YSbI [C2/m] by r²SCAN+rVV10 => magnetization M 0.00 μB/atom
system (HF)2(HBr)3 by counterpoise-corrected MP2/CBS with CCSD(T) correction for pairs and strains => binding energy per molecule 13.9 kJ/mol
YHTe [P-6m2] by r²SCAN+rVV10 => cell volume per atom 19.4 A^3/atom
monazite neodymium phosphate by r2SCAN meta-GGA => D_calc 5.39 g cm⁻³, energy relative to the most stable decomposition products -174 meV atom⁻¹ [measured: density 5.43 g/cm³ (monazite, natural mineral, calculated from cell)]
HgZr [P4/mmm], (001) surface by DFT (PBE) => surface energy per unit area 1.51 J/m²
U3Tl10K2O15 [Cm] by DFT (PBEsol) => D_calc 8.85 g cm⁻³
TiVN2 [P63/mmc] by r2SCAN meta-GGA => largest local moment 0.84 μB, Js 0.00 T, unsigned degree of spin polarisation at EF 0.0 %, E(lowest non-FM order) − E(FM) -32.3 meV per magnetic atom
half-Heusler lanthanum platinum bismuthide by DFT (PBE) => magnetization M 0.00 μB/atom